HSE06+D3(BJ) run on Al3Ga5Se5S3 (P3m1, No. 156), I_S center (site 2 of 3), I doping level: 16.7% finished: calculated energy gap between occupied and unoccupied states = 0.000 eV